Computed values

r2SCAN + harmonic transition-state theory run on regular silicon-silicon bond near the interface of SiO2 on Si0.5Ge0.5(001) biaxially strained to match silicon, 1.6 Å into the Si0.5Ge0.5 from interface 1, total charge +1, reaction: Si-H-Si → Si-Si + H on a nearby anion (remark: one path at one site in one model; the products have a lower arrangement; only H's modes are counted; no tunnelling; not checked against measurements) finished: factor by which the reverse reaction is faster with hydrogen than with deuterium at 125 °C = 5.0, factor by which the reverse reaction is faster with hydrogen than with deuterium at 400 °C = 2.7